Calculated properties

Calculations on a W atom (bonded to 3 O at 2.06 to 2.27 Å and 5 W at 2.65 to 3.13 Å; in the electrode's outer plane) in a stack of W(110)/amorphous HfO2/W(110) with an excess of 6.2 O atoms nm⁻² with PBEsol ΔSCF on r²SCAN geometries (remark: atoms' shifts narrowly missed their lab check; one small model of the interface; the stack has a lower, rebuilt form) yield a core-level W 4f7/2 binding energy (from the Fermi level, calibrated to one measured line) of 31.61 eV, a core-level W 4f binding-energy shift (relative to the mean line inside the electrode) of 0.48 eV, an initial-state part of the W 4f shift (relative to the mean line inside the electrode) of 0.59 eV and a final-state (screening) part of the W 4f shift (relative to the mean line inside the electrode) of -0.11 eV. With r²SCAN+rVV10, we obtain for the etch step CHF3(g) → CHF2 (on 1 O) + F (on 1 Ga) (CHF3 breaking its C-F bond) on amorphous InGaZnO4 with an unpassivated surface (1.16 nm² cell) (remark: not checked against measurements; one patch of a glass that a learned potential made) an adsorption energy before reaction (negative if bound) of -0.75 eV and a reaction energy (from the separated reactants to the product) of -1.98 eV. With DD-r²SCAN, we obtain for P_Ga in wurtzite gallium(III) nitride (in its lowest form at each charge) (remark: not checked against measurements) a relaxation volume (charge +2, Fermi level at the valence band top) of -5.1 Å³, a relaxation volume (charge +2, Fermi level at the conduction band bottom) of 6.9 Å³, a slope of the formation energy with tensile biaxial strain in the (001) plane (charge +2, Fermi level at the valence band top) of 45 meV/% and a slope of the formation energy with tensile strain under uniaxial stress along [100] (charge +2, Fermi level at the valence band top) of 15 meV/%. With vdW-DF2, we obtain for the HCHO adsorption complex on clean Ir(111) (coverage 0.98 per nm², intact) (remark: at best metastable, as a reacted form is lower in r2SCAN+rVV10) a shortest bond from adsorbate C to surface Ir of 2.14 Å.